First-principles data

In₂PdAu₃ (P3m1, no. 156)
functional: DFT-PBEsol
volume: 19 Å³ per atom

NiIr₂PtGe₄ (Pm, no. 6)
functional: PET-OMat-S (machine-learned potential)
volume: 16 Å³ per atom